DFT results

transition-state theory on r²SCAN+rVV10 (no better than guessing on published processes) run on amorphous MoO3 with 4.1 OH per nm² (a model of molybdenum's native oxide) versus amorphous SiO2 with 4.1 OH per nm², initial uptake of tricarbonyl(trimethylenemethane)ruthenium after the inhibitor acetic acid (100 Pa; a layer with a one-molecule gap in each cell wherever it stays), precursor at 10 Pa (remark: this method missed its lab check on sticking probabilities; first steps on ideal surfaces, not a film's selectivity; one patch of a glass that a learned potential made; the limits are for a further step that takes 1 s or no time; the reference surface relaxed to a lower form; the slab has a lower form; this approach missed its lab check on selectivity; uptake on oxidised Mo is rough) finished: lower bound of log10 of the oxidized-Mo-to-SiO2 uptake-rate ratio at 250 °C = 0.8, log10(rox-Mo/r_SiO2) upper bound (250 °C) = 6.2